First-principles data

LDA (VWN) run on trigonal zinc diselenide (space group P-3m1) (remark: doubtful: it includes the strain energy of another functional's geometry) finished: energy relative to the pyrite structure = 190.2 meV/atom
LDA run on trigonal ruthenium diselenide (space group P-3m1) (remark: doubtful: it includes the strain energy of another functional's geometry) finished: energy relative to the pyrite structure = 330.7 meV/atom